First-principles data

Task: estimate the PET-OMAD-S (machine-learned potential) result for GeBiGaTe4 [P2].
Answer: incompressibility 24 GPa